Computed values

DFT-r2SCAN predicts that Ce2O2CN2 (space group P-3m1) has a density ρ of 5.21 g/cm3, a formation energy ΔE_cp relative to the most competing phases of -37 meV per atom and a cohesion energy of 6.68 eV per atom.
DFT-r2SCAN predicts that Bi2BaCs (space group C2/m) has a density ρ of 6.06 g/cm3, a formation energy ΔE_cp relative to the most competing phases of 80 meV per atom, a cohesion energy of 2.55 eV per atom and a DOS at E_F of 0.15 per eV per atom.